Calculated properties

[r2SCAN+U] K2RhPu3O12 (P1): d_NN(Pu–O) = 1.90 Å, d_NN(Rh–O) = 1.97 Å, d_NN(K–O) = 2.68 Å
[r²SCAN] Li2AgNbS4 (Pmn21): d_NN(Nb–S) = 2.28 Å, d_NN(Li–S) = 2.45 Å, d_NN(Ag–S) = 2.54 Å
[r²SCAN] gallium (Ga) (Cmcm): distance between nearest gallium atoms = 2.70 Å
[r²SCAN] Sc2BiSe (R3m): d_NN(Sc–Se) = 2.73 Å, d_NN(Sc–Bi) = 2.98 Å
[r²SCAN] Sr7Ge3N2 (Cmmm): d_NN(Sr–N) = 2.42 Å, distance between nearest germanium atoms = 3.07 Å, d_NN(Sr–Ge) = 3.31 Å
[r²SCAN] CsNa2NpO5 (Immm): d_NN(Np–O) = 1.93 Å, d_NN(Na–O) = 2.35 Å, d_NN(Cs–O) = 3.16 Å
[r2SCAN+rVV10] C11H15Cl2NO2 (P21): d_NN(H–Cl) = 2.03 Å
[r²SCAN] Y3Ir3Ga (Cmcm): d_NN(Ir–Ga) = 2.55 Å, distance between nearest iridium atoms = 2.66 Å, d_NN(Y–Ir) = 2.91 Å
[r²SCAN] Ca4Mg3 (R-3): d_NN(Ca–Mg) = 3.43 Å, distance between nearest calcium atoms = 3.50 Å
[r2SCAN+rVV10] Ga2RhC4O4Cl7 (P-1): d_NN(C–O) = 1.13 Å, d_NN(Rh–C) = 1.95 Å, d_NN(Ga–Cl) = 2.14 Å
[r²SCAN] La8AuZn2 (C2/m): d_NN(La–Zn) = 3.02 Å, d_NN(La–Au) = 3.14 Å
[r²SCAN] Y5Ru2Zn (I4/mcm): d_NN(Y–Ru) = 2.81 Å, d_NN(Y–Zn) = 3.25 Å